## delta-AuSn (P63/mmc)
WC results
electronic DOS in a window of about ±0.2 eV centered on the Fermi energy: 0.326 states/eV per atom
average vF: 11.44 10⁵ m/s

## ThCr2Si2-type SmCo₂P₂, uniaxially strained by -0.8% along [001]
r2SCAN+SOC results
calculated band gap Eg: 0.00 eV

## C10H6P4O4 (Fmmm)
rVV10 results
E_form: -0.23 eV atom⁻¹

## HfAu₅Zn₄ (#123), (001)-plane biaxial strain: -2%
r²SCAN results
electronic DOS in a window of about ±0.2 eV centered on the Fermi energy: 0.361 states/eV per atom
average in-plane stress (tensile positive): -2.012 GPa

## tin diselenide (#166), +3% [112̄0] uniaxial strain, lateral dimensions fixed
HSE06+D3 results
calculated band gap Eg: 1.06 eV
expt.: unstrained SnSe2 (CdI2 type, P-3m1): band gap = 0.97 eV (single crystal, 300 K, indirect, forbidden transitions, optical absorption edge)

## TaTiCo₃Cu (#160), uniaxially strained by +0.8% along [0001]
HSE results
electronic DOS in a window of about ±0.2 eV centered on the Fermi energy: 0.603 states/eV per atom
ΔE vs. the undeformed cell: 0.813 meV/atom
applied uniaxial stress (σ > 0 for tension): 2.517 GPa

## ordered MnSe₀.₂Te₀.₈ (#119), FM spin arrangement
LDA results
remark: doubtful: it includes the strain energy of another functional's geometry
E_form: 0.41 eV atom⁻¹

## CuCoP₂O₇ (#5), at a pressure of 4 GPa
LDA+U results
largest local spin magnetic moment μ_spin: 2.726 μB

## Ti₄NbCo₅ (#123), (100)-plane biaxial strain: -0.8%
GGA-PBEsol results
remark: doubtful
magnetic moment per atom: 0.00 μB per atom

## Au₆CuAl₂ (#12)
HSE results
calculated band gap Eg: 0.00 eV

## Mo2ReS4Se2 (Cm), at 1 GPa
rev-vdW-DF2 results
electronic DOS in a window of about ±0.2 eV centered on the Fermi energy: 0.559 states/eV per atom

## Ta₂MoCo₈Ni (#156)
EAM (force field) results
remark: without LO-TO splitting
highest phonon wavenumber at q = 0 (without LO–TO splitting): 422 1/cm

## Mn2CuIn (F-43m)
LDA results
electronic DOS in a window of about ±0.2 eV centered on the Fermi energy: 0.614 states/eV per atom
average vF: 2.580 10⁵ m/s
spin polarisation in the vicinity of the Fermi level: -23.14 %
largest local spin magnetic moment μ_spin: 3.042 μB

## BaSrTiRuO₆ (#216), uniaxially strained by +3% along [111]
MS-PBEl results
magnetic moment per atom: 0.20 μB per atom

## Pt₂Al₃ (#164), uniaxially strained by +1.2% along [0001]
MEAM (force field) results
atomic volume: 16.3 A^3/atom

## Y₂SiMoO₈ (#82)
HSE results
remark: doubtful
direction-averaged hole mass mh (harmonic mean): 3.749 m₀

## MnOBr (Pmmn)
LDA results
calculated band gap Eg: 0.00 eV

## ZrMn₆AlIn₃Sn₂ (#187), spins antiparallel between neighbouring (0001) planes
r²SCAN results
magnetic moment per atom: 0.00 μB per atom

## LaAg₂Pb₂ (#139)
PET-MAD-S 1.6 (machine-learned potential) results
E_form: -0.28 eV atom⁻¹

## HfPt2S2Se4 (P3m1), at 1.5 GPa
r2SCAN+D3(BJ) results
calculated band gap Eg: 0.18 eV

## MgSnZn₂O₄ (#10)
r²SCAN results
E_form: -1.57 eV atom⁻¹

## AgCuAl₂Se₄ (#25)
r²SCAN results
calculated band gap Eg: 1.04 eV

## ordered Hf₀.₂₅Zr₀.₂₅Ti₀.₅O₂ (#8), -2.4% (001) biaxial strain, out-of-plane dimension fixed
r²SCAN results
direction-averaged hole mass mh (harmonic mean): 1.933 m₀
ΔE vs. the undeformed cell: 19.60 meV/atom
average in-plane stress (tensile positive): -10.10 GPa

## V₂MoO₈ (#12)
HSE results
calculated band gap Eg: 0.78 eV

## Pd₂Pt₂Al (#139), uniaxially strained by +2% along [100]
r²SCAN results
lattice parameter c: 18.07 Å
density: 14.17 g cm⁻³
mean nearest-neighbour distance: 2.642 Å
shortest Pd nearest-neighbour distance: 2.553 Å
d_max from Pd to its first coordination shell: 2.889 Å
average Poisson strain: -0.785 %

## In3Ga5Sb5As3 (Pmm2)
r²SCAN results
atomic volume: 28.8 A^3/atom

## BaPb₃ (#221)
PET-OMAD-S (machine-learned potential) results
atomic volume: 32.0 A^3/atom

## Nb₂Mo₂AgCu₃ (#99)
SG4 results
calculated band gap Eg: 0.00 eV

## Ge₂TiSnO₆ (#225)
SevenNet-0 (machine-learned potential) results
remark: without LO-TO splitting
highest phonon wavenumber at q = 0 (without LO–TO splitting): 905 1/cm

## K4NiPdS4 (C2/m)
r2SCAN50 results
calculated lowest direct band-gap energy E_dir: 5.610 eV

## Sc₂Mn₃Fe (#194)
r²SCAN results
magnetic moment per atom: 0.65 μB per atom

## BaTaCoO₆ (#149), uud state
GGA-PBEsol results
mean nearest-neighbour distance: 1.955 Å